First-principles data

Yb2ZnOsO6 in C2/m by DFT (r2SCAN) => product of resistivity and electron mean free path along the least favourable axis 397 ×10⁻¹⁶ Ω m²